At the vdW-DF2 level, Fr4CuBr3 (space group Cmmm) shows a calculated band gap of 2.04 eV.